Mg2SiO4 in Cmc21, tungsten incorporated on the silicon sublattice (WSi), 1-in-10 replacement by PBEsol (remark: doubtful: the run may have ended in a false, metastable or unconverged electronic or spin state) → substitutional energy 4.00 eV
HgO in P3221, Ti substituting for Hg, 1 in 12 by r²SCAN+rVV10 → substitutional energy -6.28 eV
BaPt2Zn4 in P42/mnm, iridium incorporated on the platinum sublattice (IrPt), 1-in-8 replacement by LDA (remark: doubtful: it includes the strain energy of another functional's geometry) → substitutional energy 1.16 eV
Sc4ZrN4 in I4/m, In substituting for Sc, 1 in 16 by r²SCAN → substitutional energy 4.46 eV
AgAsS in Pnma, bismuth incorporated on the arsenic sublattice (BiAs), 1-in-8 replacement by PBEsol → substitutional energy 0.12 eV
SrCrNiP2 in I-4m2, cobalt incorporated on the chromium sublattice (CoCr), 1-in-5 replacement by HSE06 → substitutional energy -0.95 eV
ZrNiSi2 in Cmcm, aluminum incorporated on the nickel sublattice (AlNi), 1-in-8 replacement by SOGGA (remark: doubtful: it includes the strain energy of another functional's geometry) → substitutional energy 3.33 eV
K2SCl6 in Fm-3m, selenium incorporated on the chlorine sublattice (SeCl), 1-in-24 replacement by HSE06 (remark: doubtful: it includes the strain energy of another functional's geometry) → substitutional energy 1.91 eV